Calculated properties

We ran PBEsol on Bi1 Li2 Nb1 O6 in R3 (uniaxial strain ∥ [0001]: +0.5%) and found that its mean transverse strain is -0.146 %. When Al1 Ga2 N3 in P3m1 (uniaxial strain ∥ [11-20]: +1.2%) is calculated with LDA, the mean transverse strain is -0.301 %. When Ba1 Ca1 Cl2 F2 in P4mm (uniaxial strain ∥ [001]: -0.8%) is calculated with LDA, the mean transverse strain is 0.305 %. When delafossite-type copper tantalum nitride (uniaxial strain ∥ [1-100]: -1%) is calculated with r2SCAN, the mean transverse strain is 0.198 %.